Calculated properties

a-SiO<sub>2</sub> with a surface OH coverage of 4.1 per nm², reaction O-H* + HfCp(OMe)3 → O-Hf(OMe)3* + CpH (HfCp(OMe)3 = (cyclopentadienyl)trimethoxohafnium), 1.45 nm² cell, gas at 10 Pa / transition-state theory on HSE06-D3(BJ)//r2SCAN+rVV10 (remark: r2SCAN+rVV10 missed its lab check on sticking probabilities; one patch of a glass that a learned potential made; the adsorbed and transition states count from slightly different forms of the surface; the reference surface relaxed to a lower form; the slab has a lower form; with estimated vibrations) / common logarithm of the forward reaction rate coefficient (per second, from the adsorbed state) at 250 °C: 0.1
amorphous Si3N4 with 4.3 NH2 and 4.3 NH per nm², reaction [C2H3O2]* + HfI4 → I* + [C2H3O2]HfI3 at a full inhibitor layer of acetic acid (bound by AcOH + NH2* → C2H3O2* + NH3; 4.3 per nm²), less one molecule per cell,, 1.16 nm² cell, gas at 10 Pa / transition-state theory on ωB97M-V//r2SCAN+rVV10 (remark: not checked against measurements; its edge-sharing tetrahedra may be unusually reactive; one patch of a glass that a learned potential made; the slab has a lower form; with estimated vibrations) / common logarithm of the forward reaction rate coefficient (per second, from the adsorbed state) at 250 °C: -13.6